rutile SnO2 (space group P42/mnm), vacancy of O, charge +1, spin 1/2, about C2v symmetry, nucleus: Sn with 6 O at 2.05 to 2.09 Å, 4.82 Å from the atom with the most spin, mean of 4 alike; PBEsol on HSE06 geometries (remark: the isotropic part lacks core polarization); isotropic ¹¹⁹Sn hyperfine coupling constant A_iso: -238 MHz; axial hyperfine parameter b(¹¹⁹Sn) in A∥ = a + 2b: -0.52 MHz